| compound | space group | case | method | remark | result |
|---|---|---|---|---|---|
| rhombohedral Ca₂Rh₃P | R3̄m | neutral phosphorus monovacancy (V_P), 24-atom cell | r2SCAN+SOC | - | electronic DOS in a window of about ±0.4 eV centered on the Fermi energy 0.483 states/eV per atom |
| Mo8Ru | I4/mmm | - | r2SCAN+SOC | - | electronic DOS in a window of about ±0.4 eV centered on the Fermi energy 0.798 states/eV per atom |
| monoclinic Hf₂ZrNbS₈ | Pm | neutral sulfur monovacancy (V_S) (site 1 of 8), 24-atom cell | TASK | - | electronic DOS in a window of about ±0.4 eV centered on the Fermi energy 0.344 states/eV per atom |
| tetragonal Mg₅Ag₄Cu | P4/mmm | silver-site nickel (Ni_Ag) (8-fold site), 1 in 16 | r2SCAN+rVV10 | - | electronic DOS in a window of about ±0.4 eV centered on the Fermi energy 0.279 states/eV per atom |
| tetragonal Ni₄AuAl₃ | P4/mmm | aluminum-site zinc (Zn_Al) (site 1 of 3), 1 in 12 | r2SCAN+SOC | - | electronic DOS in a window of about ±0.4 eV centered on the Fermi energy 0.459 states/eV per atom |
| tetragonal ZrPd₆Sb | P4/mmm | - | DFT (PBEsol) | - | electronic DOS in a window of about ±0.4 eV centered on the Fermi energy 0.419 states/eV per atom |
| orthorhombic Ti₂VPt | Ama2 | - | r2SCAN+rVV10 | - | electronic DOS in a window of about ±0.4 eV centered on the Fermi energy 0.867 states/eV per atom; energy relative to the composition-weighted average of Ti₃Pt and V₃Pt in their Pm3̄n forms -15.59 meV per atom |
| TiNbAl2 | I-4m2 | Hg substituting for Al (site 1 of 2), 1 in 18 | BEEF-vdW | - | electronic DOS in a window of about ±0.4 eV centered on the Fermi energy 0.672 states/eV per atom |
| cubic MgTiNi₄ | F4̄3m | neutral nickel-on-titanium antisite (Ni_Ti), 24-atom cell | DFT (PBEsol) | - | electronic DOS in a window of about ±0.4 eV centered on the Fermi energy 1.014 states/eV per atom |
| monoclinic V₂Al₃ | C2/m | aluminum-site germanium (Ge_Al) (14-fold site), 5.56% Ge | DFT-LDA | doubtful: the average over energy may be far from the value at the Fermi level itself, and can even change the other way | electronic DOS in a window of about ±0.4 eV centered on the Fermi energy 0.502 states/eV per atom |
| hexagonal CaNi₅ | P6/mmm | neutral calcium monovacancy (V_Ca), 36-atom cell | DFT (PBEsol) | - | electronic DOS in a window of about ±0.4 eV centered on the Fermi energy 1.443 states/eV per atom; degree of spin polarisation around E_F -45.94 %; total magnetization of the cell 14.56 μB; largest atomic spin magnetic moment 0.613 μB |
| fluorite-type PtAl₂ | Fm3̄m | platinum-site antimony (Sb_Pt), 1 in 16 | r2SCAN+SOC | - | electronic DOS in a window of about ±0.4 eV centered on the Fermi energy 0.350 states/eV per atom |